First-principles data

Calculations on TiLi2Cs2O4 (P-1) with DFT-r2SCAN yield a lowest thermal expansion in any direction at 300 K by r2SCAN of -10.5 10⁻⁶/K and a highest thermal expansion in any direction at 300 K by r2SCAN of 56.5 10⁻⁶/K.
Calculations on Hf4GeSi3 (P21/m) with DFT-r2SCAN yield a lowest thermal expansion in any direction at 300 K by r2SCAN of 6.5 10⁻⁶/K and a highest thermal expansion in any direction at 300 K by r2SCAN of 8.9 10⁻⁶/K.